Relaxed structures from a DFT study of these cases, among others:
- the reaction HCl(g) → HCl(surface, split or whole) on Si(110), with one H on each top Si atom, after adsorbing 0.8 HCl per nm²
- the removal of one surface atom as SiCl(g) on Si(110), with one H on each top Si atom, after adsorbing 0.8 HCl per nm²
- the removal of one surface atom as SiH(g) on Si(110), with one H on each top Si atom
- the reaction HCl(g) → HCl(surface, split or whole) on Si(110), with one H on each top Si atom, after adsorbing 1.6 HCl per nm²
- the removal of one surface atom as SiHCl2(g) on Si(110), with one H on each top Si atom, after adsorbing 1.6 HCl per nm²
- the removal of one surface atom as SiCl2(g) on Si(110), with one H on each top Si atom, after adsorbing 1.6 HCl per nm²
- the reaction HCl(g) → HCl(surface, split or whole) on Si(110), with one H on each top Si atom, after adsorbing 2.4 HCl per nm²
- the removal of one surface atom as SiHCl2(g) on Si(110), with one H on each top Si atom, after adsorbing 2.4 HCl per nm²

They can include metastable forms and reference structures, such as a clean host or a free molecule. Learned potentials proposed many of the starting structures, and made any amorphous part.

The surface at one coverage (ClH25Si60), relaxed in r2SCAN+rVV10 with the first 24 atoms held:
86
Lattice="11.531 0 0 0 10.8715 0 0 0 30" pbc="T T F"
H 0 0.874 2
H 3.844 0.874 2
H 7.687 0.874 2
H 1.922 3.203 2
H 5.766 3.203 2
H 9.609 3.203 2
H 0 6.309 2
H 3.844 6.309 2
H 7.687 6.309 2
H 1.922 8.639 2
H 5.766 8.639 2
H 9.609 8.639 2
Si 0 0 3.214
Si 3.844 0 3.214
Si 7.687 0 3.214
Si 1.922 4.077 3.214
Si 5.766 4.077 3.214
Si 9.609 4.077 3.214
Si 0 5.436 3.214
Si 3.844 5.436 3.214
Si 7.687 5.436 3.214
Si 1.922 9.513 3.214
Si 5.766 9.513 3.214
Si 9.609 9.513 3.214
Si 0.005 1.358 5.125
Si 3.844 1.358 5.132
Si 7.684 1.358 5.125
Si 1.924 2.721 5.131
Si 5.765 2.721 5.131
Si 9.61 2.71 5.11
Si 0.003 6.796 5.137
Si 3.844 6.795 5.128
Si 7.685 6.796 5.137
Si 9.61 8.149 5.126
Si 1.925 8.154 5.129
Si 5.763 8.154 5.129
Si 1.923 4.088 7.046
Si 5.766 4.088 7.046
Si 9.61 4.086 7.002
Si 9.61 9.51 7.042
Si 0.008 10.857 7.034
Si 7.681 10.857 7.033
Si 3.845 0.004 7.056
Si -0.001 5.441 7.064
Si 3.845 5.447 7.054
Si 7.691 5.441 7.064
Si 1.93 9.502 7.055
Si 5.76 9.502 7.056
Si 0.015 1.355 8.935
Si 7.676 1.355 8.935
Si 9.611 2.672 8.855
Si 3.845 1.384 8.966
Si 1.915 2.733 8.963
Si 5.776 2.733 8.963
Si 3.845 6.787 8.99
Si 7.702 6.781 9.008
Si 11.52 6.781 9.008
Si 1.917 8.145 8.983
Si 5.774 8.145 8.984
Si 9.611 8.154 8.967
H 9.611 3.571 10.043
Si 9.611 9.58 10.834
Si 0.014 0.022 10.863
Si 3.845 0.016 10.869
Si 7.677 0.022 10.863
Si 1.889 4.071 10.892
Si 5.802 4.071 10.892
Si 3.846 5.385 10.883
Si 1.929 9.539 10.88
Si 5.762 9.539 10.881
Si 0.098 5.599 11.052
Si 7.593 5.599 11.052
H 0.628 6.628 11.997
H 7.063 6.628 11.998
H 3.845 0.88 12.089
H 7.708 0.901 12.072
H 11.514 0.901 12.072
H 1.919 3.174 12.087
H 5.773 3.174 12.087
Si 9.611 4.88 12.073
H 3.846 6.258 12.097
H 1.941 8.703 12.117
H 5.75 8.704 12.117
H 9.611 3.406 12.277
Cl 9.611 8.427 12.582
H 9.611 5.494 13.431

The surface at one coverage (Cl2H26Si60), relaxed in r2SCAN+rVV10 with the first 24 atoms held:
88
Lattice="11.531 0 0 0 10.8715 0 0 0 30" pbc="T T F"
H 0 0.874 2
H 3.844 0.874 2
H 7.687 0.874 2
H 1.922 3.203 2
H 5.766 3.203 2
H 9.609 3.203 2
H 0 6.309 2
H 3.844 6.309 2
H 7.687 6.309 2
H 1.922 8.639 2
H 5.766 8.639 2
H 9.609 8.639 2
Si 0 0 3.214
Si 3.844 0 3.214
Si 7.687 0 3.214
Si 1.922 4.077 3.214
Si 5.766 4.077 3.214
Si 9.609 4.077 3.214
Si 0 5.436 3.214
Si 3.844 5.436 3.214
Si 7.687 5.436 3.214
Si 1.922 9.513 3.214
Si 5.766 9.513 3.214
Si 9.609 9.513 3.214
Si 0 1.357 5.128
Si 3.84 1.357 5.128
Si 7.691 1.357 5.128
Si 1.919 2.719 5.128
Si 5.766 2.711 5.123
Si 9.612 2.719 5.128
Si 0 6.796 5.136
Si 3.844 6.799 5.124
Si 7.687 6.799 5.124
Si 1.92 8.155 5.136
Si 5.766 8.154 5.125
Si 9.611 8.155 5.136
Si 1.923 4.091 7.039
Si 5.766 4.071 7.035
Si 9.609 4.091 7.04
Si 3.85 5.436 7.035
Si 7.681 5.435 7.035
Si 5.766 9.508 7.046
Si 0 10.87 7.049
Si 3.841 10.862 7.043
Si 7.691 10.862 7.043
Si 0 5.45 7.07
Si 1.919 9.508 7.066
Si 9.613 9.508 7.066
Si 0 1.409 8.926
Si 3.834 1.359 8.949
Si 7.697 1.359 8.95
Si 5.766 2.697 8.941
Si 1.931 2.738 8.954
Si 9.6 2.738 8.954
Si 0 6.8 9.017
Si 3.848 6.781 8.96
Si 7.683 6.781 8.959
Si 1.929 8.149 8.994
Si 5.766 8.15 8.966
Si 9.603 8.149 8.994
H 0.001 0.575 10.162
Si 3.869 0.022 10.871
Si 7.664 0.022 10.871
Si 5.766 4.044 10.851
Si 1.936 4.075 10.885
Si 9.595 4.075 10.885
Si 0 5.402 10.92
Si 3.866 5.408 10.869
Si 7.665 5.409 10.868
Si 5.766 9.547 10.857
Si 2.163 9.323 11.019
Si 9.37 9.323 11.019
H 0.913 9.932 11.517
H 10.621 9.932 11.513
H 2.589 8.31 12.03
H 8.946 8.31 12.03
H 3.887 0.886 12.089
H 7.645 0.886 12.089
H 1.932 3.175 12.077
H 5.766 3.176 12.067
H 9.599 3.176 12.078
H 3.932 6.274 12.078
H 7.599 6.276 12.078
H 5.766 8.693 12.084
Si 0.001 6.52 13.002
H 0.006 7.996 12.968
Cl 1.653 5.949 14.09
Cl 9.875 5.96 14.088

The surface at one coverage (Cl3H27Si60), relaxed in r2SCAN+rVV10 with the first 24 atoms held:
90
Lattice="11.531 0 0 0 10.8715 0 0 0 30" pbc="T T F"
H 0 0.874 2
H 3.844 0.874 2
H 7.687 0.874 2
H 1.922 3.203 2
H 5.766 3.203 2
H 9.609 3.203 2
H 0 6.309 2
H 3.844 6.309 2
H 7.687 6.309 2
H 1.922 8.639 2
H 5.766 8.639 2
H 9.609 8.639 2
Si 0 0 3.214
Si 3.844 0 3.214
Si 7.687 0 3.214
Si 1.922 4.077 3.214
Si 5.766 4.077 3.214
Si 9.609 4.077 3.214
Si 0 5.436 3.214
Si 3.844 5.436 3.214
Si 7.687 5.436 3.214
Si 1.922 9.513 3.214
Si 5.766 9.513 3.214
Si 9.609 9.513 3.214
Si 0.002 1.363 5.122
Si 3.845 1.357 5.131
Si 7.687 1.355 5.139
Si 1.925 2.718 5.128
Si 5.767 2.716 5.131
Si 9.607 2.715 5.125
Si 0.001 6.797 5.127
Si 3.846 6.796 5.128
Si 7.683 6.796 5.128
Si 9.607 8.149 5.122
Si 1.923 8.155 5.134
Si 5.764 8.157 5.131
Si 1.926 4.085 7.042
Si 9.602 4.081 7.037
Si 3.85 5.438 7.047
Si 7.68 5.434 7.047
Si 11.529 5.432 7.041
Si 9.613 9.512 7.034
Si 0.003 10.87 7.034
Si 3.844 0.002 7.056
Si 5.761 4.068 7.056
Si 1.924 9.515 7.057
Si 5.766 9.512 7.056
Si 7.69 10.863 7.064
Si -0.001 1.395 8.917
Si 9.624 8.132 8.93
Si 7.701 1.346 8.99
Si 3.828 1.355 8.98
Si 1.925 2.736 8.964
Si 5.768 2.704 8.979
Si 9.602 2.724 8.952
Si 0.009 6.779 8.964
Si 3.849 6.8 8.963
Si 7.689 6.801 8.968
Si 1.919 8.145 8.971
Si 5.771 8.164 8.985
H 11.509 0.544 10.139
H 9.637 9.015 10.137
Si 1.927 4.093 10.884
Si 5.756 4.091 10.884
Si 9.625 4.071 10.871
Si 0.002 5.43 10.886
Si 3.848 5.44 10.877
Si 7.7 5.4 10.855
Si 5.726 9.526 10.901
Si 3.792 10.856 10.889
Si 2.034 9.309 11.005
Si 7.445 0.249 11.066
H 0.72 9.871 11.412
H 6.788 1.329 11.866
H 2.422 8.313 12.044
H 3.821 0.85 12.107
H 1.928 3.207 12.088
H 9.604 3.196 12.082
H 5.744 3.279 12.135
H 3.869 6.294 12.1
H 11.518 6.315 12.091
H 5.673 8.653 12.105
H 10.424 0.557 12.283
H 9.608 9.155 12.528
Si 9.219 10.587 12.508
Cl 7.766 6.591 12.575
Si 8.321 0.296 14.587
Cl 8.084 2.337 14.666
Cl 6.474 10.276 14.767
H 9.101 10.779 15.783

The surface at one coverage (Cl4H28Si60), relaxed in r2SCAN+rVV10 with the first 24 atoms held:
92
Lattice="11.531 0 0 0 10.8715 0 0 0 30" pbc="T T F"
H 0 0.874 2
H 3.844 0.874 2
H 7.687 0.874 2
H 1.922 3.203 2
H 5.766 3.203 2
H 9.609 3.203 2
H 0 6.309 2
H 3.844 6.309 2
H 7.687 6.309 2
H 1.922 8.639 2
H 5.766 8.639 2
H 9.609 8.639 2
Si 0 0 3.214
Si 3.844 0 3.214
Si 7.687 0 3.214
Si 1.922 4.077 3.214
Si 5.766 4.077 3.214
Si 9.609 4.077 3.214
Si 0 5.436 3.214
Si 3.844 5.436 3.214
Si 7.687 5.436 3.214
Si 1.922 9.513 3.214
Si 5.766 9.513 3.214
Si 9.609 9.513 3.214
Si 0 1.366 5.12
Si 3.849 1.359 5.127
Si 7.682 1.357 5.128
Si 1.927 2.72 5.135
Si 5.764 2.723 5.143
Si 9.607 2.713 5.12
Si 0 6.802 5.12
Si 3.849 6.795 5.127
Si 7.682 6.793 5.128
Si 9.607 8.149 5.12
Si 1.927 8.156 5.135
Si 5.764 8.159 5.143
Si 11.526 0.003 7.029
Si 1.917 4.103 7.042
Si 9.614 4.068 7.036
Si 7.689 5.418 7.037
Si 11.526 5.439 7.029
Si 1.918 9.538 7.043
Si 9.614 9.504 7.036
Si 7.689 10.854 7.037
Si 3.847 0.01 7.051
Si 5.764 4.07 7.085
Si 3.847 5.446 7.051
Si 5.764 9.505 7.085
Si 0.023 1.354 8.945
Si 3.805 1.419 8.933
Si 9.624 2.69 8.941
Si 0.023 6.789 8.945
Si 3.806 6.854 8.932
Si 9.624 8.126 8.941
Si 7.702 1.333 8.952
Si 5.782 2.689 9.014
Si 1.904 2.77 8.967
Si 7.702 6.768 8.952
Si 5.782 8.125 9.014
Si 1.905 8.206 8.968
H 3.684 0.573 10.146
H 3.684 6.007 10.145
Si 9.662 4.056 10.835
Si 9.662 9.492 10.835
Si -0.001 0.007 10.867
Si -0.001 5.443 10.868
Si 7.778 5.4 10.855
Si 7.778 10.835 10.855
Si 1.705 3.876 11.038
Si 5.944 3.982 10.977
Si 1.704 9.311 11.039
Si 5.943 9.418 10.977
H 4.75 4.845 11.102
H 4.75 10.281 11.099
H 2.962 4.436 11.577
H 2.961 9.871 11.579
H 1.217 2.848 11.998
H 1.215 8.284 11.999
H 7.834 0.824 12.071
H 11.433 0.848 12.096
H 9.657 3.2 12.062
H 7.834 6.26 12.071
H 11.433 6.284 12.096
H 9.657 8.635 12.062
Cl 4.065 1.782 13.02
Si 5.801 2.892 13.047
Cl 4.064 7.213 13.017
Si 5.798 8.327 13.046
H 6.885 2.004 13.504
H 6.883 7.441 13.504
Cl 5.643 4.363 14.472
Cl 5.636 9.796 14.472

The surface at one coverage (Cl4H28Si60), relaxed in r2SCAN+rVV10 with the first 24 atoms held:
92
Lattice="11.531 0 0 0 10.8715 0 0 0 30" pbc="T T F"
H 0 0.874 2
H 3.844 0.874 2
H 7.687 0.874 2
H 1.922 3.203 2
H 5.766 3.203 2
H 9.609 3.203 2
H 0 6.309 2
H 3.844 6.309 2
H 7.687 6.309 2
H 1.922 8.639 2
H 5.766 8.639 2
H 9.609 8.639 2
Si 0 0 3.214
Si 3.844 0 3.214
Si 7.687 0 3.214
Si 1.922 4.077 3.214
Si 5.766 4.077 3.214
Si 9.609 4.077 3.214
Si 0 5.436 3.214
Si 3.844 5.436 3.214
Si 7.687 5.436 3.214
Si 1.922 9.513 3.214
Si 5.766 9.513 3.214
Si 9.609 9.513 3.214
Si 3.845 1.358 5.135
Si 7.686 1.355 5.136
Si 11.53 1.366 5.123
Si 1.924 2.717 5.127
Si 5.768 2.717 5.131
Si 9.602 2.718 5.129
Si 0 6.795 5.125
Si 3.848 6.793 5.128
Si 7.685 6.795 5.131
Si 1.925 8.151 5.125
Si 5.766 8.157 5.132
Si 9.609 8.15 5.122
Si 0.002 0.004 7.035
Si 1.922 4.079 7.042
Si 9.596 4.076 7.05
Si 3.853 5.425 7.041
Si 11.523 5.42 7.032
Si 1.921 9.517 7.037
Si 9.615 9.515 7.032
Si 3.841 0.005 7.064
Si 5.775 4.066 7.058
Si 7.68 5.449 7.061
Si 5.762 9.52 7.052
Si 7.692 10.864 7.06
Si 0.01 1.387 8.932
Si 3.851 6.793 8.948
Si 1.911 8.103 8.908
Si 9.618 8.126 8.921
Si 7.721 1.335 8.994
Si 3.84 1.374 8.982
Si 1.93 2.74 8.972
Si 5.784 2.708 8.987
Si 9.614 2.726 8.979
Si 7.67 6.817 8.986
Si 11.524 6.76 8.954
Si 5.747 8.185 8.982
H 0.001 0.509 10.139
H 1.899 8.931 10.145
H 9.656 9.003 10.136
Si 1.93 4.105 10.886
Si 5.759 4.106 10.885
Si 9.601 4.089 10.892
Si 7.683 5.437 10.886
Si 11.526 5.426 10.888
Si 3.843 5.453 10.867
Si 5.652 9.542 10.906
Si 3.873 0.194 11.013
Si 7.451 0.191 11.045
H 2.543 10.497 11.346
H 0.391 9.667 11.458
H 6.937 1.3 11.908
H 4.219 1.178 12.076
H 1.964 3.234 12.096
H 9.581 3.206 12.098
H 5.742 3.284 12.13
H 3.846 6.34 12.07
H 7.684 6.3 12.107
H 11.52 6.334 12.075
H 5.689 8.65 12.103
H 8.516 8.519 12.6
Si 8.873 9.965 12.567
Si 11.199 10.052 12.685
Cl 0.243 1.087 13.198
Cl 0.284 8.749 14.145
Si 8.089 0.115 14.525
H 8.296 1.579 14.491
Cl 6.06 10.669 14.678
Cl 9.002 10.269 16.212

The surface at one coverage (Cl6H30Si60), relaxed in r2SCAN+rVV10 with the first 24 atoms held:
96
Lattice="11.531 0 0 0 10.8715 0 0 0 30" pbc="T T F"
H 0 0.874 2
H 3.844 0.874 2
H 7.687 0.874 2
H 1.922 3.203 2
H 5.766 3.203 2
H 9.609 3.203 2
H 0 6.309 2
H 3.844 6.309 2
H 7.687 6.309 2
H 1.922 8.639 2
H 5.766 8.639 2
H 9.609 8.639 2
Si 0 0 3.214
Si 3.844 0 3.214
Si 7.687 0 3.214
Si 1.922 4.077 3.214
Si 5.766 4.077 3.214
Si 9.609 4.077 3.214
Si 0 5.436 3.214
Si 3.844 5.436 3.214
Si 7.687 5.436 3.214
Si 1.922 9.513 3.214
Si 5.766 9.513 3.214
Si 9.609 9.513 3.214
Si 0.005 1.361 5.129
Si 3.847 1.358 5.129
Si 7.679 1.36 5.124
Si 1.924 2.717 5.127
Si 5.764 2.725 5.141
Si 9.608 2.71 5.116
Si 0.005 6.797 5.129
Si 3.847 6.794 5.129
Si 7.679 6.797 5.123
Si 9.608 8.146 5.116
Si 1.924 8.153 5.127
Si 5.764 8.161 5.142
Si 7.684 0.002 7.04
Si 1.923 4.071 7.047
Si 9.613 4.095 7.007
Si 0.004 5.434 7.046
Si 3.842 5.428 7.044
Si 7.685 5.438 7.038
Si 1.923 9.507 7.047
Si 9.613 9.53 7.007
Si 0.004 10.87 7.046
Si 3.842 10.864 7.045
Si 5.765 4.071 7.081
Si 5.765 9.507 7.082
Si 7.71 1.397 8.927
Si 9.617 2.741 8.903
Si 7.711 6.831 8.926
Si 9.617 8.176 8.903
Si 3.832 1.339 8.964
Si 11.508 1.359 8.963
Si 1.904 2.707 8.963
Si 5.75 2.691 9.006
Si 3.831 6.774 8.963
Si 11.508 6.795 8.964
Si 1.904 8.142 8.962
Si 5.75 8.124 9.006
H 7.825 0.545 10.141
H 9.621 3.619 10.109
H 7.826 5.976 10.137
H 9.62 9.055 10.109
Si 1.902 4.071 10.873
Si 3.834 5.389 10.858
Si 1.904 9.507 10.872
Si 3.837 10.824 10.858
Si 0.216 0.253 11.025
Si 5.647 3.912 11.013
Si 0.214 5.689 11.026
Si 5.648 9.345 11.013
H 6.923 4.65 11.19
H 6.926 10.079 11.191
H 0.862 1.297 11.881
H 0.859 6.734 11.883
H 3.761 0.821 12.073
H 1.931 3.248 12.114
H 8.88 4.335 12.074
H 3.758 6.26 12.072
H 1.932 8.683 12.113
H 8.88 9.776 12.073
Si 9.952 5.263 12.461
Si 9.958 10.696 12.463
Cl 9.067 1.642 12.835
Cl 9.051 7.079 12.816
H 6.039 1.381 13.038
H 6.027 6.819 13.05
Si 5.467 2.745 13.053
Si 5.46 8.184 13.056
H 4.077 2.712 13.566
H 4.068 8.158 13.563
Cl 10.796 4.596 14.204
Cl 10.805 10.01 14.197
Cl 6.578 3.894 14.367
Cl 6.57 9.336 14.368
